rhombohedral copper indium disulfide (CuInS$_2$) [R3m], (11-20) face, 7.8 Å film
functional: r2SCAN+D4
E$_{surf}$: 0.53 J/m^2

trigonal Al$_2$C$_3$N$_3$Ti$_8$ [P3m1], oxygen replacing nitrogen (ON) (site 2 of 3), 11.1% O
functional: r²SCAN
unit cell dimension a: 3.025 Å
c lattice constant: 23.52 Å
average nearest-neighbor distance at the 6-coordinate dopant site: 2.205 Å
ΔV/V (per-atom volumes): 0.045 %